DFT results

## TiTaWSi6 in P2, +3% [001] uniaxial strain
r²SCAN results
longest distance from W to its first shell of neighbours: 2.831 Å
mean transverse strain: -0.386 %

## TiW4 in Fmmm, +0.8% (001) biaxial strain
GGA-PBEsol results
longest distance from W to its first shell of neighbours: 2.758 Å
strain normal to the (001) plane: -0.681 %

## W6C5 in C2/m, +0.5% uniaxial strain along [100]
LDA results
longest distance from W to its first shell of neighbours: 2.272 Å
mean transverse strain: -0.136 %

## SnWO5 in Cm, at 2.5 GPa
r²SCAN results
longest distance from W to its first shell of neighbours: 2.227 Å
change in volume: -1.869 %

## W2MoSi6 in C222, +1.6% (001) biaxial strain
GGA-PBE results
longest distance from W to its first shell of neighbours: 2.729 Å
strain normal to the (001) plane: -1.004 %

## WTiO4 in Cmmm, -2% (010) biaxial strain
GGA-PBE results
longest distance from W to its first shell of neighbours: 2.033 Å
strain normal to the (010) plane: 0.840 %

## ordered WSe0.25Te1.75 in Pm, +3% (001) biaxial strain
r2SCAN+D3(BJ) results
longest distance from W to its first shell of neighbours: 2.961 Å
strain normal to the (001) plane: -3.615 %

## WMo3Te8 in Imm2, at 1.5 GPa
r2SCAN+rVV10 results
longest distance from W to its first shell of neighbours: 2.719 Å
change in volume: -3.644 %